| Crystal | System | Functional | Remark | E_B(O 1s) − ⟨E_B(O 1s, defect-free film)⟩ [eV] |
|---|---|---|---|---|
| amorphous InGaZnO₄ (a-InGaZnO₄) | O atom (neighbours In at 2.11 Å (which has 5 O), In at 2.12 Å (5 O), In at 2.13 Å (5 O); 2.81 Å from the defect) at an O vacancy (charge 0; the missing O was bonded to 1 In, 1 Ga and 1 Zn; nearest metals Ga at 1.7 Å, Zn at 1.8 Å, In at 2.4 Å, Zn at 3.2 Å and In at 3.4 Å) | LAK ΔSCF on r2SCAN geometries | not checked against measurements; a learned potential made the glass | -0.14 |